Calculated properties

ZrMoCSi (#160)
functional: revTPSS
remark: doubtful: it includes the strain energy of another functional's geometry
E_f: -0.48 eV per atom